DFT results

GaSiSb [P-3m1], on the lattice of GaGeSb by SevenNet-l3i5 (machine-learned potential) (remark: without LO-TO splitting) -> highest-frequency Γ mode without LO–TO splitting 364 1/cm
Sc2O2Se [P-3m1] by MACE-MPA-0 (machine-learned potential) (remark: without LO-TO splitting) -> highest-frequency Γ mode without LO–TO splitting 441 1/cm